Calculated properties

Q: What does PBE0-D3(BJ)//ωB97X-D3(BJ) give for WOBr3 → WOBr2 + Br (gas phase) (remark: not checked against measurements; a ground state's spin is unsure)?
A: The bond strength (BDE, 0 K) is 3.21 eV.

Q: What does PBE0-D3(BJ)//ωB97X-D3(BJ) give for the gas-phase dissociation GeH3Ph → GeH2Ph + H (remark: not checked against measurements)?
A: The bond strength (BDE, 0 K) is 3.37 eV.

Task: estimate the r2SCAN-D4//ωB97X-D3(BJ) result for the reaction OsBr(g) → Os(g) + Br(g) (remark: not checked against measurements; includes a large, rough spin-orbit shift).
Answer: bond strength (BDE, 0 K) 3.41 eV

Task: estimate the r2SCAN-D4//ωB97X-D3(BJ) result for the gas-phase dissociation SiCl3(acac) → SiCl2(acac) + Cl (acac: acetylacetonato) (remark: not checked against measurements).
Answer: bond strength (BDE, 0 K) 2.83 eV

Q: What does r2SCAN-D4//ωB97X-D3(BJ) give for the loss of CO from Ir(SiH3)(CO)3 to give Ir(SiH3)(CO)2 in the gas phase (remark: not checked against measurements)?
A: The bond strength (BDE, 0 K) is 1.90 eV.

Q: What does r2SCAN-D4//ωB97X-D3(BJ) give for the reaction MgO(g) → Mg(g) + O(g) (remark: not checked against measurements)?
A: The bond strength (BDE, 0 K) is 2.61 eV.

Q: What does CCSD(T)//ωB97X-D3(BJ) give for the gas-phase dissociation GaMe(CF3) → GaMe + CF3 (remark: not checked against measurements)?
A: The bond strength (BDE, 0 K) is 1.40 eV.

Task: estimate the CCSD(T)//ωB97X-D3(BJ) result for AgCl(CO) → Ag(CO) + Cl (gas phase) (remark: not checked against measurements).
Answer: bond strength (BDE, 0 K) 4.23 eV

Q: What does PBE0-D3(BJ)//ωB97X-D3(BJ) give for CFBrI → CBrI + F (gas phase) (remark: not checked against measurements)?
A: The bond strength (BDE, 0 K) is 4.41 eV.

Q: What does ωB97M-V//ωB97X-D3(BJ) give for the reaction CrI(g) → Cr(g) + I(g) (remark: not checked against measurements; includes a large, rough spin-orbit shift)?
A: The bond strength (BDE, 0 K) is 2.64 eV.

Q: What does r2SCAN-D4//ωB97X-D3(BJ) give for the gas-phase dissociation RuCp(SiH3)(CO) → RuCp(CO) + SiH3 (remark: not checked against measurements)?
A: The bond strength (BDE, 0 K) is 3.39 eV.

Q: What does ωB97M-V//ωB97X-D3(BJ) give for the gas-phase dissociation TiHCl2 → TiCl2 + H (remark: not checked against measurements)?
A: The bond strength (BDE, 0 K) is 2.41 eV.